DFT results

Crystal  Symmetry  Theory  Result
magnesium aluminum chromium sulfide MgAlCrS₄  Imma, orthorhombic  r2SCAN  hole mass along the b-axis 2.0 m_0; hole effective mass along c 3.0 m_0; hole effective mass along [100] 4.7 m_0
lithium silver mercury fluoride Li₂Ag₂HgF₆  C2/m, monoclinic  r2SCAN  m_h* along [101] 1.2 m_0; hole mass along the b-axis 25 m_0
tantalum iridium gallium antimonide Ta₂Ir₂GaSb  I4̄2d, tetragonal  r2SCAN  m* of holes parallel to the (001) plane 0.56 m_0; hole effective mass along c 1.2 m_0
C₁₃H₉FN₄O₄  P1̄, triclinic  r2SCAN+rVV10  effective hole mass along a direction tilted 16° from the normal to the b–c plane 1.8 m_0; hole effective mass m_h* at 12° from [010] 7.5 m_0; hole eff. mass (2° from ab-plane normal) 31 m_0
Rb₃AsSe₄  Pnma, orthorhombic  r2SCAN+rVV10  hole mass along the b-axis 2.6 m_0; hole effective mass along [100] 4.7 m_0; hole effective mass along c 5.0 m_0
Bi3AsTe3  P21/m  r2SCAN+rVV10  hole mass along the b-axis 0.46 m_0; hole eff. mass (12° from a) 0.64 m_0; hole eff. mass (12° from ab-plane normal) 1.3 m_0
CsLiSiAs₂  Cmme, orthorhombic  r2SCAN+rVV10  hole effective mass along [100] 0.39 m_0; hole mass along the b-axis 1.3 m_0; hole effective mass along c 3.0 m_0
potassium silver plutonium selenide K₂Ag₂PuSe₄  C2/m, monoclinic  r2SCAN+rVV10  hole mass along the b-axis 0.44 m_0; hole effective mass along [100] 5.7 m_0
lithium barium copper oxide LiBa₂Cu₃O₆  Fmmm, orthorhombic  r2SCAN  hole effective mass along [100] 27 m_0
cesium magnesium zinc phosphide CsMg₃ZnP₃  Pmm2, orthorhombic  r2SCAN  hole effective mass along [100] 1.3 m_0; hole effective mass along c 1.4 m_0; hole mass along the b-axis 2.1 m_0
Fr₂CaI₂Cl₂  I4/mmm, tetragonal  r2SCAN+rVV10  m* of holes parallel to the (001) plane 1.5 m_0; hole effective mass along c 6.7 m_0
CsAlF₄·2H₂O  C2/c, monoclinic  r2SCAN  hole effective mass along a direction 6° from [101] 6.9 m_0; hole mass along the b-axis 38 m_0